{"formula": "Mo₂Zr Laves phase", "xc": "G0W0 from r²SCAN", "hot-electron lifetime at 2 eV (G0W0) [fs]": 10.0, "inelastic mean free path of electrons at 2 eV from one-shot GW [nm]": 3.2, "inelastic mean free path of electrons at 5 eV from one-shot GW [nm]": 0.6, "quasihole lifetime at 2 eV from one-shot GW [fs]": 6.3, "G0W0 hole inelastic mean free path at 2 eV [nm]": 1.7}
{"formula": "Ba6Sr3Pb3Cu6Sn6Sb2S32", "sg": "R3", "xc": "DFT (r2SCAN)", "r2SCAN Boltzmann-transport lattice thermal conductivity κl along the best-conducting direction at 300 K [W/(m K)]": 0.38}